First-principles data

ZnCo$_{7}$ [#187] / r²SCAN / V/N 11 Å³/atom
Ni$_{2}$Sc$_{2}$Si$_{3}$ [#63] / r²SCAN / V/N 15 Å³/atom